DFT results

r²SCAN+rVV10//rev-vdW-DF2 gives adsorbed CH on Si-terminated Mo$_3$Si(110) carrying 11.1 pre-adsorbed C per nm² (1.35 nm² cell) (remark: the same calculation in rev-vdW-DF2 missed its lab check on clean surfaces; the surface itself rearranges; the layer rearranges into a lower form than its reference; an adsorbed state may be short-lived; may include a further rebuilding of the surface) a formation energy (against CH4(g) and H2(g)) of 1.10 eV and a change in adsorption energy from the clean surface (positive if weaker) of -0.37 eV.
HSE06//r²SCAN+rVV10 gives the reaction O(surface) + 2 HCl(g) → 2 Cl(surface) + H2O(g) on initially bare hexagonal La2O3(0001), after replacing 1.7 O per nm² by 2 Cl each (1.20 nm² cell) (remark: not checked against measurements) a mean reaction energy (from zero up to this coverage) of -2.53 eV and a mean reaction energy (from 0.8 per nm² up to this coverage) of -2.53 eV.
r²SCAN+rVV10 predicts that the band of the rock of CH3 bonded to Si (the 3rd highest in wavenumber of 3 such; one mode per cell) at the reacting site after the step Hf-O-H* + SiMe3(NMe2) → Hf-O-SiMe3* + HNMe2 (earlier: HfCl4 binds at O-H and loses Cl as HCl, then H2O replaces the grafted group's Cl with OH, releasing HCl (three times)) on α-cristobalite SiO2(101) with 4.9 single silanols per nm² (1.6 nm² cell) (remark: not checked against measurements; the product may have lower forms) has an infrared intensity (per cell, field normal to the surface) of 0.1 km/mol.
r²SCAN predicts that an O atom (neighbours Ga at 1.88 Å (which has 4 O), Zn at 2.11 Å (5 O), In at 2.19 Å (5 O), In at 2.19 Å (4 O); 4.16 Å from the defect) at an O vacancy holding one H (charge 0; as H on metal; the missing O was bonded to 2 In and 1 Zn; nearest metals In at 2.0 Å, Zn at 2.1 Å, In at 2.6 Å, Ga at 3.2 Å and Ga at 3.3 Å) in InGaZnO$_4$ (amorphous, quench rate = 270 K/ps) (remark: not checked against measurements; a learned potential made the glass; it may ionize in a larger cell; this form is never the stable one in HSE06) has an isotropic ¹⁷O hyperfine coupling of -87.0 MHz, a principal ¹⁷O hyperfine value (smallest in size) of -78.0 MHz, a principal ¹⁷O hyperfine value (middle in size) of -79.0 MHz and a principal ¹⁷O hyperfine value (largest in size) of -105 MHz.
r²SCAN+rVV10//rev-vdW-DF2 gives the reaction MoCp(CO)2(NO)* → Mo(CO)2(NO)* + (Cp)* on Mo(110) precovered with 9.1 CO per nm² (1.75 nm² cell) (remark: the same calculation in rev-vdW-DF2 missed its lab check on clean surfaces' barriers; a lower path may have been missed; any barrier to entering the layer is left out; only an estimate, as no saddle converged) an energy of the transition state relative to the gas-phase reactant of -0.75 eV.
LC-ωPBE-D3(BJ)/SMD//B3LYP-D4 with no outer waters gives the aqueous conversion of [Mn(H2PO4)2(H2O)4] (octahedral, sextet, ligand bound by 2 phosphoryl O, protonated at phosphoryl O ×4) to [Mn(H2PO4)2(H2O)3] (trigonal bipyramidal, sextet, ligand bound by 2 phosphoryl O, protonated at phosphoryl O ×4) (balanced by liquid water; ligand, in any protonation state: phosphate) (remark: not checked against measurements) a standard Gibbs energy change at 25 °C of 12.7 kJ/mol.
r²SCAN+rVV10 predicts that a shorted capacitor of wurtzite AlN (0001) between O-ended RuO2(101) electrodes (8 cation planes thick, rutile RuO2 strained to fit the film, single domain, polarized from bottom to top, with one N moved from the film's outermost layer into the electrode at the top interface, one per 50 Å², neutral cell, planes counted from the interface that the polarization points away from) (remark: not checked against measurements; an electrode reconstructed) has an out-of-plane polar cation-anion offset in cation plane 7 of 0.56 Å and an out-of-plane polar cation-anion offset in cation plane 8 of 0.58 Å.
HSE06 gives Sn on Hf's site next to Ta on Hf's site in monoclinic HfO2 (P21/c) (net spin 0 μB at charge -1 and 1 μB at charge -2, in a metastable form at charge -1) a mass-weighted displacement ΔQ between the charge states (-1/-2) of 1.71 amu^½ Å and a largest displacement of an atom between the charge states (-1/-2) of 0.11 Å.
PBEsol on rescaled r²SCAN geometries predicts that cleavage fracture on a (001) plane decorated with Se_Si substitutional defects in molybdenum disilicide (MoSi$_2$) (I4/mmm, No. 139) (C11b structure, 2.44 Se per nm² or 1 per 4 primitive cells of the plane, neutral cell, cut between atomic planes 1.33 Å apart, with Si outermost on both sides) (remark: not checked against measurements) has a change in the rigid work of separation per Se atom (from the pure crystal's) of -2.54 eV, a peak traction (in rigid separation, estimated at r2SCAN's peak opening) of 30.7 GPa and a relative change in the peak traction (from the pure crystal's, estimated at r2SCAN's peak opening) of -14.3 %.
r²SCAN predicts that tantalum at an interstitial site (Ta$_{\mathrm{i}}$) in sapphire (alumina) (net spin 1 μB at charge +4 and 0 μB at charge +3) (remark: the same atoms are lower as another defect; an unsure charge correction; this method missed its lab check) has a transition level above valence band (+4/+3) of 2.85 eV and a transition level below conduction band (+4/+3) of 4.30 eV.
r²SCAN gives oxygen vacancy near the GeO$_2$/Ge(001) interface (0.4 Å into the amorphous GeO2 from interface 1) (remark: one site in one model; one charge is only metastable; the same calculation in HSE06 missed its lab check) a transition level above valence band of Ge (+2/+1) of -0.38 eV, a transition level above valence band of Ge (+2/0) of -0.50 eV, a transition level above valence band of Ge (+1/0) of -0.63 eV, a transition level above valence band of Ge (0/-1) of 0.64 eV, a transition level above valence band of Ge (0/-2) of 0.50 eV and a transition level above valence band of Ge (-1/-2) of 0.36 eV.
r²SCAN+rVV10//rev-vdW-DF2 predicts that the reaction SiCl3OH* → SiCl3* + OH* on Si-terminated tetragonal WSi2(112) precovered with 12.9 O per nm² (1.24 nm² cell) (remark: the same calculation in rev-vdW-DF2 missed its lab check on clean surfaces' barriers; the surface itself rearranges; may include a further rebuilding of the surface; only an estimate, as no saddle converged) has an energy of the transition state relative to the gas-phase reactant of 0.74 eV.
r²SCAN predicts that an O atom (bonded to 3 Ga; 3.46 Å from the defect) at an O vacancy with one H 2.6 Å away (charge -1; as H on metal; the missing O was bonded to 4 Ga; the metals nearest to the vacant site are Ga at 1.5 Å, Ga at 1.8 Å, Ga at 2.3 Å, Ga at 2.3 Å and Ga at 3.3 Å) in amorphous Ga$_2$O$_3$ (a-Ga$_2$O$_3$) (remark: not checked against measurements; a learned potential made the glass; metals trap two of the electrons; without the cell's charged background, about 0.2 eV higher per unit of positive charge; with the core hole its sign may differ) has an initial-state O 1s binding-energy shift (relative to its element's mean in the defect-free film) of -0.02 eV and an initial-state O 1s binding-energy shift (relative to the same atom without the defect) of -0.27 eV.
r²SCAN+rVV10 gives the reaction Nb-O + H2S → Nb-SH + H-O of one molecule with one Nb-O bond in amorphous Nb2O5 (at one 1.94 Å bond picked as typical, with the attacked Nb bonded to 7 O, and the leaving O to 2 Nb at an angle of 166° to the bond, with the molecule beside it, before it reacts) (remark: a learned potential made the glass) a Bader charge of the attacked Nb of 2.78 e, a Bader charge of the leaving O of -1.09 e, a Bader charge of the molecule's S of 0.09 e and a Bader charge of the transferred H of 0.00 e.
DD-RSH-CAM predicts that antimony-site calcium (CaSb) in antimonselite (antimony selenide) (on the 4c site with 6 Se neighbours at a mean 2.95 Å) (remark: this method missed its lab check) has a transition level above valence band (+1/-1) of 0.35 eV and a transition level below conduction band (+1/-1) of 1.02 eV.
TASK on r²SCAN geometries gives hexagonal ZnO (P63mc) with V substituting for 2.78% of the Zn atoms (1.2×10²¹ cm⁻³) (periodic array of neutral dopants, at the undoped r2SCAN lattice, no spin-orbit coupling) (remark: the same calculation in HSE06 missed its lab check) a calculated change in the band gap (undoped host with as many electrons in jellium) of -0.068 eV, a rise of the absorption edge (undoped host with as many electrons in jellium) of 1.225 eV, an optical effective mass (undoped host with as many electrons in jellium) of 0.458 m_e and a unscreened plasma energy (undoped host with as many electrons in jellium) of 1.88 eV.